Computed values

formula; symmetry; system; theory; remark; result
hafnium silicate; I4_1/amd; Sc on the Hf site (Sc(Hf)), spin state with total moment 1 μB for defect charge 0 and 0 μB for defect charge -1; DD-r2SCAN; "the same atoms are lower as another defect; such values missed their lab check"; "accepting-mode phonon energy ħΩ for charge state 0, along the 0/-1 configuration coordinate 33 meV; lattice relaxation energy in charge state -1, starting from the relaxed structure of charge state 0 1.61 eV; Huang–Rhys S of the final charge state -1 after a vertical transition at the geometry of charge state 0 39; accepting-mode phonon energy ħΩ for charge state -1, along the 0/-1 configuration coordinate 37 meV; PL FWHM (0 K, electron capture, initial charge 0) 0.65 eV"
SiO2 cluster model, Si4O6 cage with H at the other corners: Si-O cleavage at the Si(OH)-O corner by aqueous H3PO4; -; microsolvated by 3 extra waters, 1 mol/L etchant, associative route; PBE0-D3(BJ)/SMD//B3LYP-D4; this method missed its lab check; "complexation free energy at 25 °C (reactant complex minus separated reactants) 8.9 kJ mol⁻¹; activation free energy from the separated reactants to the first transition state (Si–O bond formation) at 25 °C 37.4 kJ mol⁻¹; ΔG(INT) vs. separated reactants (adduct, 25 °C) 27.0 kJ mol⁻¹; Gibbs energy of the Si–O cleavage/H-transfer transition state TS2 at 25 °C relative to the reactants at infinite separation 48.5 kJ mol⁻¹; Gibbs energy ΔG of the post-reactive complex relative to the reactants at infinite separation (25 °C) -57.1 kJ mol⁻¹"
GeS2 glass; -; one Cl2 molecule; transition-state theory on r2SCAN+rVV10; "not checked against measurements; a learned potential made the glass; for the intact gas, which may also react with the glass; uncertain by an order of magnitude or more; a real film may be far more permeable; in some cells the gas reacts beyond the saddle, or the barrier is only a lower bound for its path, or one of the path's saddles is unconfirmed, so the barrier may be too low"; "lg P at 200 °C (permeability P in mol/(m·s·Pa), dilute permeant, median over 5 cells) -22.6; lg P at 400 °C (permeability P in mol/(m·s·Pa), dilute permeant, median over 5 cells) -20.5"
C; Fd-3m; Ge on C's site next to Mg on C's site, charge -1, spin 1/2, about Cs symmetry, nucleus: Ge with 4 C at 1.86 to 2.01 Å and 1 Mg at 2.25 Å, part of the defect, 2.01 Å from the atom with the most spin; r2SCAN on HSE06 geometries; the isotropic part lacks core polarization; "⁷³Ge Fermi contact hyperfine interaction -7.12 MHz; ⁷³Ge axial hyperfine parameter b (defined by A∥ = a + 2b) -1.23 MHz"
zinc blende silicon carbide; -; Sn on the C site (Sn(C)), net charge: +3, number of unpaired electrons: 3; PBEsol; "its small supercell probably lowers the symmetry; from a small supercell, whose images affect the defect strongly"; "Sn-Si bond length (4 nearest Si atoms) 2.37 angstrom; Sn–Si stretching force constant for the 4 nearest Si neighbors 12.4 eV/Å²"
the reaction AlH(CH3)2* → Al(CH3)2* + H* on Al/Ir-terminated IrAl(110) precovered with 15.6 Ir per nm²; -; 1.02 nm² cell; harmonic transition-state theory on r2SCAN+rVV10//rev-vdW-DF2; "the same calculation in rev-vdW-DF2 missed its lab check on clean surfaces' barriers; a bond is so stretched that an adsorbate may be little more than its pieces; a pose with a barely broken bond is lower; an adsorbed state may be short-lived; it may split as it lands"; "log10 of the rate constant of the forward reaction in s⁻¹ at 200 °C 8.2; log10 of the rate constant of the forward reaction in s⁻¹ at 300 °C 9.1; log10 of the rate constant of the forward reaction in s⁻¹ at 400 °C 9.8"
zinc-blende CdTe; F-43m; F on Te's site, net spin 1 μB at charge 0 and 0 μB at charge -1; DD-r2SCAN; "one charge is never the lowest (negative U); it has rearranged away from the named sites"; "(-/0) charge transition level above the VBM 1.04 eV; (-/0) charge transition level below the CBM 0.76 eV"
reaction of H3O⁺(aq) with the SiO2 model cluster Si(OH)F2-OSiH3 that hydrolyzes the Si–O bond; -; no further explicit solvent waters, etchant at 1 M, associative pathway; PBE0-D3(BJ)/SMD//B3LYP-D4; "this method missed its lab check; the change with temperature is unreliable; with so few waters the barrier may be far off"; "per-bond log10 TST rate (rate in s⁻¹) for 1 M etchant at T = 80 °C -2.4; per-bond log10 TST rate (rate in s⁻¹) for 1 M etchant at T = 160 °C -0.8"